Computed values

We ran DFT-r2SCAN on a nanosheet of ordered TiSe1.5S0.5 (in-plane strain: +3%, biaxial) and found that its electron affinity is 5.72 eV. We ran DFT (LDA) on a nanosheet of ordered MoS0.5Se1.5 (remark: doubtful) and found that its electron affinity is 3.73 eV. We ran WC on a nanosheet of ordered GeS0.5Se0.5 and found that its electron affinity is 3.43 eV. We ran SCAN on a nanosheet of GeBi2Te4 (uniaxial strain of +1% in the sheet plane, transverse to the shortest primitive vector) (remark: doubtful) and found that its electron affinity is 4.46 eV. We ran HSE03 on a nanosheet of TiZr2S6 (titanium zirconium sulfide) and found that its electron affinity is 5.36 eV. When a sheet of CdSe is calculated with DFT-r2SCAN (remark: doubtful), the electron affinity is 4.46 eV. We ran DFT-HSE06 on a sheet of NiI2 (remark: not the ground state) and found that its electron affinity is 3.89 eV. We ran DFT-PBE on a sheet of HfSSe (+2.25% biaxial strain in its plane) (remark: doubtful) and found that its electron affinity is 4.87 eV. When a nanosheet of In3Al2GaSe6 (indium aluminum gallium selenide) (lattice fixed to that of In3Al2GaS6) is calculated with DFT-PBEsol (remark: doubtful), the electron affinity is 4.19 eV. When a nanosheet of SnGeSb4Te8 (uniaxial strain of +1.6% in the sheet plane, transverse to the shortest primitive vector) is calculated with PBE+D3(BJ) (remark: doubtful), the electron affinity is 4.76 eV. When a sheet of MoTe2 (+4.5% uniaxial strain in its plane, at right angles to a shortest lattice vector) is calculated with DFT-PBEsol, the electron affinity is 3.91 eV. We ran rVV10 on a nanosheet of GeSb2Se2Te2 (uniaxial strain of +1% in the sheet plane, transverse to the shortest primitive vector) (remark: doubtful) and found that its electron affinity is 4.24 eV. When a sheet of WMoS2Se2 (+3.2% uniaxial strain along a shortest lattice vector) is calculated with DFT-HSE06, the electron affinity is 4.06 eV. When a nanosheet of Sb2Ge3O9 (uniaxial strain of +1% in the sheet plane, transverse to the shortest primitive vector) is calculated with DFT-r2SCAN, the electron affinity is 2.02 eV. We ran PBE0@PBE on a nanosheet of ordered SnS1.5Se0.5 (remark: doubtful) and found that its electron affinity is 4.58 eV. We ran DFT-HSE06 on a nanosheet of zirconium nitride bromide (ZrNBr) (in-plane strain: +1%, biaxial) and found that its electron affinity is 4.30 eV.